Simulation summary

| formula | system | method | remark | highest harmonic wavenumber of the defect's atoms, with the host held [cm-1] | Bader charge of that Cl [e] |
|---|---|---|---|---|---|
| Cl_O defect in melt-quenched amorphous InGaZnO4 (quench rate: 270 K/ps) | charge +1, as a chloride ion, with Cl bonded to Zn at 2.28 Å, Zn at 2.54 Å, In at 2.74 Å | r2SCAN meta-GGA | a learned potential made the glass | 254 | -0.64 |